{"formula": "GaRhSe3", "sg": "Pnma", "xc": "r2SCAN+rVV10", "root-mean-square displacement of Ga along one axis at 298 K [Å]": 0.106, "root-mean-square displacement of Rh along one axis at 298 K [Å]": 0.079, "root-mean-square displacement of Se along one axis at 298 K [Å]": 0.095}
{"formula": "W3RbCl9", "sg": "P-3", "xc": "r2SCAN+U", "root-mean-square displacement of Rb along one axis at 298 K [Å]": 0.217, "root-mean-square displacement of W along one axis at 298 K [Å]": 0.132, "root-mean-square displacement of Cl along one axis at 298 K [Å]": 0.163}
{"formula": "EuNaAsS4", "sg": "Ama2", "xc": "r2SCAN meta-GGA", "root-mean-square displacement of Na along one axis at 298 K [Å]": 0.226, "root-mean-square displacement of Eu along one axis at 298 K [Å]": 0.126, "root-mean-square displacement of As along one axis at 298 K [Å]": 0.101, "root-mean-square displacement of S along one axis at 298 K [Å]": 0.130}
{"formula": "Tl2Ti(IO3)6", "sg": "R-3", "xc": "r2SCAN meta-GGA", "root-mean-square displacement of Tl along one axis at 298 K [Å]": 0.158, "root-mean-square displacement of Ti along one axis at 298 K [Å]": 0.105, "root-mean-square displacement of I along one axis at 298 K [Å]": 0.103, "root-mean-square displacement of O along one axis at 298 K [Å]": 0.135}
{"formula": "Ca3GeN3", "sg": "R-3", "xc": "r2SCAN meta-GGA", "root-mean-square displacement of Ca along one axis at 298 K [Å]": 0.080, "root-mean-square displacement of Ge along one axis at 298 K [Å]": 0.065, "root-mean-square displacement of N along one axis at 298 K [Å]": 0.083}
{"formula": "Ta2Mg3O8", "sg": "C2/c", "xc": "r2SCAN meta-GGA", "root-mean-square displacement of Mg along one axis at 298 K [Å]": 0.090, "root-mean-square displacement of Ta along one axis at 298 K [Å]": 0.071, "root-mean-square displacement of O along one axis at 298 K [Å]": 0.091}
{"formula": "TmAl3(BO3)4", "sg": "R32", "xc": "r2SCAN meta-GGA", "root-mean-square displacement of Tm along one axis at 298 K [Å]": 0.071, "root-mean-square displacement of Al along one axis at 298 K [Å]": 0.058, "root-mean-square displacement of B along one axis at 298 K [Å]": 0.063, "root-mean-square displacement of O along one axis at 298 K [Å]": 0.071}
{"formula": "AuSr2F6", "sg": "Cmce", "xc": "r2SCAN meta-GGA", "root-mean-square displacement of Sr along one axis at 298 K [Å]": 0.089, "root-mean-square displacement of Au along one axis at 298 K [Å]": 0.091, "root-mean-square displacement of F along one axis at 298 K [Å]": 0.120}
{"formula": "Ga2Sr3O6", "sg": "I4/mmm", "xc": "r2SCAN meta-GGA", "root-mean-square displacement of Sr along one axis at 298 K [Å]": 0.076, "root-mean-square displacement of Ga along one axis at 298 K [Å]": 0.063, "root-mean-square displacement of O along one axis at 298 K [Å]": 0.089}
{"formula": "half-Heusler NiScSb", "xc": "r2SCAN meta-GGA", "root-mean-square displacement of Sc along one axis at 298 K [Å]": 0.071, "root-mean-square displacement of Ni along one axis at 298 K [Å]": 0.073, "root-mean-square displacement of Sb along one axis at 298 K [Å]": 0.065}
{"formula": "calcite-type NiCO3", "xc": "r2SCAN+U", "root-mean-square displacement of Ni along one axis at 298 K [Å]": 0.065, "root-mean-square displacement of C along one axis at 298 K [Å]": 0.065, "root-mean-square displacement of O along one axis at 298 K [Å]": 0.075}
{"formula": "Sr5Cr2N6", "sg": "C2/c", "xc": "r2SCAN meta-GGA", "root-mean-square displacement of Sr along one axis at 298 K [Å]": 0.098, "root-mean-square displacement of Cr along one axis at 298 K [Å]": 0.071, "root-mean-square displacement of N along one axis at 298 K [Å]": 0.097}